Calculated properties

Formula	Symmetry	Functional	Calculated electronic band gap [eV]
indium scandium nitride (InScN₂)	P4/mmm, No. 123	DFT-PBE	0.6